Calculated properties

| formula | symmetry | system | theory | remark | result |
|---|---|---|---|---|---|
| amorphous HfO2 with 6.7×10¹⁴ OH/cm² | - | reaction [CH3S]* + Hf(NMe2)4 → NMe2* + [CH3S]Hf(NMe2)3 (Hf(NMe2)4 = tetrakis(dimethylamido)hafnium) at a full inhibitor layer of methanethiol (bound by MeSH + OH* → CH3S* + H2O; 3.3 per nm²), less one molecule per cell,, 1.19 nm² cell, gas at 10 Pa | transition-state theory on optB88-vdW//r2SCAN+rVV10 | not checked against measurements; from a constrained structure, not a true saddle; one patch of a glass that a learned potential made; the products lie above the transition state; with estimated vibrations | log10 of the rate constant of the reaction from the adsorbed state in s⁻¹ (250 °C) 6.0 |
| reaction Si(OH)3-OSiH3 + HF + H3PO4 (aq, Si-O cleavage, SiO2 cluster model) | - | 3 further explicit waters, etchant at 1 mol/L, its parts already together, associative path | ωB97M-V/C-PCM//B3LYP-D4 | this method missed its lab check; in ωB97M-V/SMD it lies below a neighboring minimum, so is no barrier from that side | Gibbs energy of the second transition state relative to the separated reactants (H transfer, 25 °C) 43.8 kJ/mol; Gibbs energy of the third transition state relative to the separated reactants (Si-O breaks, 25 °C) 36.8 kJ/mol |
| amorphous Al2O3 with 7.2 OH per nm² | - | reaction [C5H7O2]* + Mo(NMe2)4 → NMe2* + [C5H7O2]Mo(NMe2)3* (Mo(NMe2)4 = tetrakis(dimethylamido)molybdenum) at a full inhibitor layer of acetylacetone (enol) (bound by Hacac + OH* → C5H7O2* + H2O; 3.6 per nm²), less one molecule per cell,, 1.11 nm² cell, gas at 10 Pa | transition-state theory on rev-vdW-DF2//r2SCAN+rVV10 | not checked against measurements; a higher saddle may lie on the way; an unconfirmed saddle; one patch of a glass that a learned potential made; the product can fall back, so it assumes a further step that takes 1 s; the slab has a lower form; with estimated vibrations | log10 of the net rate per site in s⁻¹, ignoring competing reactions (150 °C) -30.4; log10 of the net rate per site in s⁻¹, ignoring competing reactions (250 °C) -26.4; log10 of the net rate per site in s⁻¹, ignoring competing reactions (350 °C) -25.0 |
| single Li atom on suspended pristine single-layer 1H-WSe2, 4% biaxial tension applied | - | where it lands, in a periodic sheet of 81 atoms | HSE06+rVV10 on r2SCAN+rVV10 geometries | the spin state depends on the k-mesh | highest filled level relative to the vacuum (on the atom's side) -4.10 eV; lowest empty level relative to the vacuum (on the atom's side) -3.83 eV |
| gas-phase reaction Si(CH3)3(OCH3) + SiF(OSiH3)3 → SiF(CH3)3 + Si(OCH3)(OSiH3)3 | - | second reactant: a molecular model of a fluoride; surface modeled: silica | r2SCAN-D4//ωB97X-D3(BJ) | not checked against measurements | reaction enthalpy at 298 K -13.3 kJ/mol |
| an isolated pair of neutral N and Ge atoms | - | lowest electronic state found, relative to the separate atoms | scalar-relativistic MP2 | not checked against measurements | interaction energy (1.5 Å apart) -2.603 eV |
| fivefold-coordinated site on ScF3(100) | - | reaction Sc* + 3 F* + 3 HCOOH(g) → Sc vacancy + Sc(HCOO)3(g) + 3 HF(g) at a top Sc atom (originally bonded to 5 F), 1.62 nm² cell | rev-vdW-DF2//r2SCAN+rVV10 | r2SCAN+rVV10 missed its lab check on which materials etch; the vacancy's form may be peculiar to r2SCAN+rVV10 | overall reaction energy per atom removed 4.90 eV |
| zinc-blende Ge0.5Si0.5 | - | substitutional Bi impurity at the Si site, ordered model, charge +1 | r2SCAN | - | distance from Bi to Ge (the 4 nearest Ge) 2.68 Å; stretching force constant between Bi and Ge (the 4 nearest Ge) 6.7 eV/Å² |
| Cu on the Al site at the coincidence interface between RuAl(110) and Ti-terminated TiN(111) | - | substituting for Al 1.5 Å from the interface plane, one solute atom per 1.64 nm², matched at 13:21 surface cells, rotated by 11.3°, TiN strained by 1.7% and -1.2% | r2SCAN | not checked against measurements; an idealized interface, with no sites tried inside the TiN | segregation energy from a substitutional site in bulk RuAl (negative if bound) -0.41 eV |
| gas-phase dissociative ionization e⁻ + GeCl3(SMe) → GeCl3 + SMe⁺ + 2 e⁻ | - | - | PBE0-D3(BJ)//ωB97X-D3(BJ) | not checked against measurements | thermochemical threshold energy at 0 K 12.09 eV |
| CpH adsorbed on N/Ti-terminated TiN(100) | - | - | r2SCAN+rVV10//rev-vdW-DF2 | the same calculation in rev-vdW-DF2 missed its lab check on binding energies | harmonic free energy of adsorption at 10 Pa (200 °C) 0.39 eV; harmonic free energy of adsorption at 10 Pa (300 °C) 0.63 eV; harmonic free energy of adsorption at 10 Pa (400 °C) 0.87 eV |
| amorphous multicomponent oxide with In, Ga and Zn cations in a mole ratio of 2:1:1 | - | In atom (bonded to 6 O; 2.57 Å from the defect) at interstitial H (charge +1; as a hydroxyl; nearest metals Zn at 2.5 Å, Ga at 2.5 Å, In at 2.6 Å, Ga at 2.7 Å and In at 2.8 Å) | r2SCAN | not checked against measurements; a learned potential made the glass; without the cell's charged background, about 0.2 eV higher per unit of positive charge; with the core hole its sign may differ | initial-state In 1s binding-energy shift (relative to its element's mean in the defect-free film) -0.39 eV; initial-state In 1s binding-energy shift (relative to the same atom without the defect) 0.29 eV |
| molybdenum (Mo) | Im-3m | in tension along [221], other stresses relaxed | r2SCAN | - | true tensile stress (at 1% tensile strain) 2.71 GPa; true tensile stress (at 2.5% tensile strain) 6.65 GPa; true tensile stress (at 5% tensile strain) 12.4 GPa; true tensile stress (at 7.5% tensile strain) 17.2 GPa; true tensile stress (at 10% tensile strain) 21.0 GPa; true tensile stress (at 12.5% tensile strain) 23.6 GPa |
| Si(111) with a full layer of H, one on each top Si atom | - | etch step (*Si)SiH2(OH) + HF(g) + H2O(g) → *SiH + H2O(g) + SiH2F(OH)(g) (HF breaking the last Si-Si back bond, with H2O as the proton's relay), 1.15 nm² cell | r2SCAN+rVV10 | - | zero-point correction to the activation barrier (from the adsorbed state) 0.00 eV; zero-point correction to the transition-state energy (relative to the separated reactants) 0.18 eV; zero-point correction to the co-adsorption energy of both molecules before reaction 0.19 eV; zero-point correction to the reaction energy (from the separated reactants to the separated products) 0.02 eV |
| CH2C(CH)N surface species on a TaSi2(10-12) slab with silicon termination | - | - | RPBE//rev-vdW-DF2 | the same calculation in rev-vdW-DF2 missed its lab check | formation energy (against CH4(g), NH3(g) and H2(g)) 4.37 eV |
| V_O near the a-SiO2/β-Ga2O3(-201) interface | - | 1.0 Å into the β-Ga2O3 from interface 1, total charge 0, reaction: the O vacancy + H2 → 2 H on its cations | RPBE | one path at one site in one model; not checked against measurements | energy of the initial state relative to the neutral site alone and H2 in the gas 0.34 eV; energy of the transition state relative to the neutral site alone and H2 in the gas 2.13 eV; energy of the final state relative to the neutral site alone and H2 in the gas 0.64 eV |
| non-polar orthorhombic HfO2 (space group Pbcn) co-doped with 12.5 cat.% Ga and 12.5 cat.% Nb | - | stress-free, one quasi-random Hf24Ga4Nb4O64 cell | HSE06 on r2SCAN+rVV10 geometries | not checked against measurements | calculated band gap (counting any defect levels) 4.8 eV |
| Ge in place of one Si atom 2.7 Å below the Si-terminated hexagonal MoSi2(10-11) surface | - | - | RPBE on rescaled rev-vdW-DF2 geometries | the same calculation in rev-vdW-DF2 missed its lab check on pure metals | substitution energy (Ge taken from solid Ge, Si returned to solid Si) 0.69 eV; segregation energy (from the like site 4.5 Å deep, negative if this site is favored) -0.03 eV |
| fcc Cu asymmetric 52.2° Σ75 GB (3 -4 0)/(2 -11 10) with N segregation | - | lowest arrangement found, 2.09 solute atoms per nm² | r2SCAN + Landauer transport | this method missed its lab check on pure metals' clean boundaries | specific resistance added to the clean boundary's 0.212 fΩ m²; specific resistance 0.408 fΩ m²; mean electron reflection probability 32.3 %; Landauer conductance per area 0.7911 ×10¹⁵ S/m² |
| an O vacancy near the interface of amorphous SiO2 on amorphous InGaZnO4 (model 2) | - | 1.7 Å into the amorphous SiO2 from interface 1, at a site bonded to 2 Si | HSE06 | one site in one model; shallow levels aren't counted; includes a wider rearrangement of the stack | stable charge with the Fermi level at the VBM of amorphous InGaZnO4 2 e; stable charge with the Fermi level at the CBM of amorphous InGaZnO4 0.00 e |
| gaseous AlBr3(PMe3)⁻ | - | doublet, anion of: tribromo(trimethylphosphine)aluminium | ωB97X-D3(BJ) | - | Hirshfeld charge on the Al atom 0.07 e; Hirshfeld charge on each Br atom -0.37 e; Hirshfeld charge on the trimethylphosphine ligand 0.05 e; Hirshfeld spin population on the Al atom 0.61; Hirshfeld spin population on each Br atom 0.12; Hirshfeld spin population on the trimethylphosphine ligand 0.01 |
| excess Sr atom dissolved in fluorosilicate glass (SiOF) at 7% F | - | charge +1, Fermi level at mid-gap, mean over cells' lowest sites | r2SCAN+rVV10 on r2SCAN geometries | not checked against measurements; the glass is a bond-switching model | solution energy (against bulk Sr) -1.33 eV; solution energy (against a free Sr atom) -3.30 eV |
| alpha-quartz germanium oxide | P3_121 | substitutional Si impurity at the Ge site, charge 0, atom: Ge with 4 O at 1.74 to 1.76 Å, 3.1 Å from the defect | PBEsol ΔSCF on r2SCAN geometries | such values missed their lab check | core-level Ge 2p binding-energy shift (relative to the perfect crystal) 0.07 eV |
| transition state of the gas-phase reaction Hf(CH3O)3Cp + Si(OH)2(OSiH3)2 → Hf(OSi(OH)(OSiH3)2)(CH3O)2Cp + CH3OH | - | singlet path; second reactant: a molecular model of a geminal silanol; surface modeled: silica | ωB97X-D3(BJ) | - | Hf-O distance (breaking bond) 2.14 Å; Hf-O Mayer bond order (breaking bond) 0.64; H-O distance (breaking bond) 1.14 Å; H-O Mayer bond order (breaking bond) 0.51; Hf-O distance (forming bond) 2.24 Å; Hf-O Mayer bond order (forming bond) 0.49 |
| isolated neutral S–Tc atom pair | - | lowest electronic state found, head-on collision, by centre-of-mass energy | scalar-relativistic PBE0 | not checked against measurements | distance of closest approach (at 1 eV) 1.635 Å; distance of closest approach (at 3 eV) 1.576 Å; distance of closest approach (at 10 eV) 1.441 Å; distance of closest approach (at 30 eV) 1.255 Å; distance of closest approach (at 100 eV) 1.010 Å; distance of closest approach (at 300 eV) 0.783 Å |
| surface step HCOOH* + Cl* → HCOO* + HCl* on the (111) face of nickel | - | - | harmonic transition-state theory on rev-vdW-DF2 | this method missed its lab check on barriers; only an estimate, as no saddle converged | log10 of the forward rate constant in s⁻¹ (200 °C, per site at unit coverages) 2.2; log10 of the forward rate constant in s⁻¹ (300 °C, per site at unit coverages) 4.0; log10 of the forward rate constant in s⁻¹ (400 °C, per site at unit coverages) 5.3; log10 of the backward rate constant in s⁻¹ (300 °C, per site at unit coverages) 10.4 |
| polar orthorhombic (Pca21) ZrO2 with C on 3.12% of the cation sites | - | stress-free, one quasi-random Zr31CO64 cell, single domain, axis 1 the long one and 3 along the polarization as counted from fluorite | r2SCAN | not checked against measurements | elastic constant C11 334 GPa; elastic constant C22 365 GPa; elastic constant C33 371 GPa; elastic constant C23 123 GPa; elastic constant C13 102 GPa; elastic constant C12 126 GPa |
| molybdenum cluster containing 2 atoms, supported on iridium(111) | - | lowest form found, unreacted with the surface | r2SCAN+rVV10 | this method missed its lab check | binding energy per atom against isolated adatoms (positive if bound) -0.07 eV; energy to detach one atom as an isolated adatom -0.13 eV; energy per atom relative to the bulk metal 1.22 eV; binding energy per atom against free atoms (positive if bound) 4.77 eV |
| CsCl-type RuSi(110) slab with one In-for-Si substitution 4.2 Å below its Ru/Si-terminated surface | - | - | BEEF-vdW on rescaled rev-vdW-DF2 geometries | the same calculation in rev-vdW-DF2 missed its lab check on pure metals | substitution energy (In taken from gaseous InH3 minus 3/2 H2, Si returned to solid Si) 0.26 eV |
| pentatitanium trisilicide (Ti5Si3) | P6_3/mcm | 0.2 at.% excess Ti | r2SCAN + transition-state theory with r2SCAN vibrations | this method missed its lab check on diffusion in compounds; a lower path may exist; uses lower magnetic states in which it wasn't relaxed | Arrhenius activation energy at 300 °C of the net-transport (not tracer) diffusivity of Ti (in the basal plane) 4.42 eV; log10 of the net-transport (not tracer) diffusivity of Ti in cm²/s at 100 °C (in the basal plane) -61.9; log10 of the net-transport (not tracer) diffusivity of Ti in cm²/s at 300 °C (in the basal plane) -41.5; log10 of the net-transport (not tracer) diffusivity of Ti in cm²/s at 400 °C (in the basal plane) -35.6; prefactor of the net-transport (not tracer) diffusivity of Ti (in the basal plane) 0.002 cm²/s; activation volume of the net-transport (not tracer) diffusivity of Ti (in the basal plane) 0.65 atomic volumes |
| reaction Co(tmeda)Cl2(g) + 2 SiH3CH3(g) → CoSi2(s) + tmeda(g) + C2H4(g) + 3 H2(g) + 2 HCl(g) | - | tmeda: tetramethylethylenediamine | optB88-vdW//rev-vdW-DF2 | this method missed its lab check, putting depositions too far uphill | electronic reaction energy 1.25 eV; reaction free energy with each gas at 1 bar (200 °C) -1.29 eV; reaction free energy with each gas at 1 bar (300 °C) -1.74 eV; reaction free energy with each gas at 1 bar (400 °C) -2.19 eV |
| gas-phase ligand-exchange reaction MoO2I2 + SiH(CH3)3 → MoH(O)2I + SiI(CH3)3 | - | - | ωB97X-D3(BJ) | - | reaction entropy at 298 K and 1 bar 9.8 J/(mol K); zero-point contribution to the reaction enthalpy -1.9 kJ/mol |